Formula & Symmetry & System & Theory & Remark & Result \\
\hline
wurtzite Al0.75Sc0.25N with Si on 4.17% of the cation sites and C on 4.17% of the anion sites & - & zero pressure, one Al34Sc12Si2C2N46 SQS, single-domain state & DFT (PBEsol) & not checked against measurements & e33 2.54 C/m²; e31 -0.77 C/m²; e15 -0.26 C/m²; substrate-clamped piezoelectric coefficient (e31,f) -2.26 C/m² \\
Ta at the Σ7 (21-30)[0001] symmetric tilt grain boundary in hcp Ru & - & 1.64 solute atoms per nm² & DFT (PBEsol) & the same calculation in r2SCAN missed its lab check & min. E_seg, E(most stable segregation site) − E(most stable site in bulk Ru) -1.14 eV \\
dissociative attachment process e + FeF(CO)2 → F + Fe(CO)2⁻ in the gas phase & - & - & ωB97M-V//ωB97X-D3(BJ) & not checked against measurements; a ground state's spin is unsure; spin-contaminated & thermochemical threshold Eth(0 K) 4.23 eV \\
amorphous ternary oxide containing indium and gallium in a mole ratio of 3 to 1 & - & O atom (neighbours Ga at 1.90 Å (which has 4 O), In at 2.11 Å (5 O), In at 2.25 Å (6 O), In at 2.33 Å (6 O)), defect-free, melt-quenched sample 3, broadened by 1 eV, energy scale aligned to the experimental peak of ZnO & LAK with a full core hole on r2SCAN geometries & such values missed their lab check; a learned potential made the glass & O K-edge XANES onset energy at σ = 0.25 Mb 532.43 eV; O K-edge XAS centroid (528–548 eV) 538.09 eV; position of the only O K-edge absorption peak 534.9 eV \\
reaction SiH* → H* + Si* on Si-terminated MnP-type RhSi(011) (axes b < a < c) & - & - & harmonic transition-state theory on r2SCAN+rVV10//rev-vdW-DF2 & the same calculation in rev-vdW-DF2 missed its lab check on barriers & log10(kf/s⁻¹) at 200 °C 9.4; log10(kf/s⁻¹) at 300 °C 10.1; log10(kf/s⁻¹) at 400 °C 10.5; log10 of the backward rate constant in site⁻¹ s⁻¹ at 300 °C and unit coverages 8.3 \\
the reaction SiH4* + Br* → SiH3* + HBr* on Si-terminated C49-TiSi2(021) (axes a < c < b) & - & - & harmonic transition-state theory on r2SCAN+rVV10//rev-vdW-DF2 & the same calculation in rev-vdW-DF2 missed its lab check on barriers; DFT didn't follow the whole path & log10 of the forward rate constant in site⁻¹ s⁻¹ at 200 °C and unit coverages 3.8; log10 of the forward rate constant in site⁻¹ s⁻¹ at 300 °C and unit coverages 5.3; log10 of the forward rate constant in site⁻¹ s⁻¹ at 400 °C and unit coverages 6.4; log10 of the backward rate constant in site⁻¹ s⁻¹ at 300 °C and unit coverages 10.2 \\
hexagonal tantalum disilicide & P6_222 & vacancy-mediated migration of Ge, Si-site substitutional–vacancy pair, vacancy also on the Si site & RPBE on r2SCAN geometries & not checked against measurements & solute–vacancy binding energy (positive = attractive) 0.18 eV \\
ligand redistribution MoO2F2(g) + AlH3(g) → MoH(O)2F(g) + AlH2F(g) & - & - & transition-state theory with Eckart tunneling on CCSD(T)//ωB97X-D3(BJ) & not checked against measurements; in ωB97M-V at 300 °C it's limited by collisions, so only an upper bound; overstated, as the saddle lies below the reactants; the pair may be trapped as a complex; a second search found a slower path, over a saddle; its basis overbinds saddles with such heavy atoms, so the barrier is probably too low & log10 of the high-pressure-limit rate constant (cm³ molecule⁻¹ s⁻¹) at 100 °C -9.4; log10 of the high-pressure-limit rate constant (cm³ molecule⁻¹ s⁻¹) at 200 °C -9.3; log10 of the high-pressure-limit rate constant (cm³ molecule⁻¹ s⁻¹) at 300 °C -9.3; log10 of the high-pressure-limit rate constant (cm³ molecule⁻¹ s⁻¹) at 400 °C -9.2 \\
CF3C(O)CCOH adsorbed on Ir(211) & - & - & r2SCAN+rVV10//rev-vdW-DF2 & the same calculation in rev-vdW-DF2 missed its lab check & adsorption energy, with more negative values meaning stronger binding -4.97 eV; formation energy (gas-phase reference states: H2O, CH4, HF, H2) 6.15 eV \\
V_O in a-In-Ga-Zn-O (In:Ga:Zn = 1:3:6) & - & 154-atom supercell, sample 1 & HISS + transition-state theory with r2SCAN prefactors & a learned potential made the glass; not checked against measurements & log10 of the effective defect diffusivity in cm²/s at 100 °C, Fermi level at the conduction band minimum, including trapping at charge 0 -36.5; log10 of the effective defect diffusivity in cm²/s at 200 °C, Fermi level at the conduction band minimum, including trapping at charge 0 -28.9; log10 of the effective defect diffusivity in cm²/s at 300 °C, Fermi level at the conduction band minimum, including trapping at charge 0 -23.9; log10 of the effective defect diffusivity in cm²/s at 400 °C, Fermi level at the conduction band minimum, including trapping at charge 0 -20.4 \\
rhombohedral BTO & - & Cr interstitial & DD-RSH-CAM & this charge state isn't settled & Cr–O nearest-neighbour bond length for charge +6 1.57 Å; Cr–O nearest-neighbour bond length for charge +3 1.81 Å; Cr–O nearest-neighbour bond length for charge +2 1.95 Å \\
NiAl & Pm-3m & Sb on Al's site & RPBE & not checked against measurements & ΔEf relative to the most stable Sb site (Ni-rich limit set by E_f = 0 for a native defect) 0.00 eV; ΔEf relative to the most stable Sb site (Al-rich limit set by E_f = 0 for a native defect) 0.00 eV; formation energy above that of the most favorable Sb site, for chemical potentials at the middle of their allowed range 0.00 eV \\